TASK on r²SCAN+rVV10 geometries run on 2H-MoSe₂:As (P63/mmc, [As] = 3.2×10²⁰ cm⁻³, 1% of Se sites), layered bulk, neutral dopants in a periodic supercell, undoped r2SCAN+rVV10 lattice parameters, without SOC (remark: the same calculation in HSE06 missed its lab check) finished: optical mass m_opt of the pristine host in the rigid-band approximation (RBA) at equivalent hole doping = 0.909 m0, bare plasma frequency ωp of the pristine host under rigid-band p-type doping to the same carrier density = 0.700 eV
LAK on r²SCAN geometries run on Al-doped Si (Fd-3m, 2.3×10²⁰ cm⁻³, 0.463 at.% substitutional Al), periodic dopants in the neutral charge state, lattice vectors of the r2SCAN-relaxed undoped host, spin-orbit effects omitted (remark: the same calculation in HSE06 missed its lab check) finished: optical mass m_opt of the pristine host in the rigid-band approximation (RBA) at equivalent hole doping = 0.349 m0, bare plasma frequency ωp of the pristine host under rigid-band p-type doping to the same carrier density = 0.953 eV
TASK on r²SCAN geometries run on Al-substituted Si₃Ge (P-4m2, 0.694% of Si atoms replaced, dopant density 2.5×10²⁰ cm⁻³), ordered alloy, periodic array of neutral dopants, site beside 2 Si and 2 Ge, at the undoped r2SCAN lattice, site symmetry mm2, no spin-orbit coupling (remark: the same calculation in HSE06 missed its lab check; another form is close in energy, and other methods may prefer it) finished: optical mass m_opt of the pristine host in the rigid-band approximation (RBA) at equivalent hole doping = 0.286 m0, bare plasma frequency ωp of the pristine host under rigid-band p-type doping to the same carrier density = 1.10 eV
LAK on r²SCAN geometries run on 3C-SiC (F-43m) with Te on 1.56% of the Si sites (7.6×10²⁰ cm⁻³), periodic array of neutral dopants, at the undoped r2SCAN lattice, no spin-orbit coupling (remark: the same calculation in HSE06 missed its lab check) finished: electron effective mass from the plasma frequency (undoped host, rigid bands, same n) = 0.379 m0, unscreened free-carrier plasma energy from rigid filling of the undoped host's conduction bands to the same electron concentration = 2.34 eV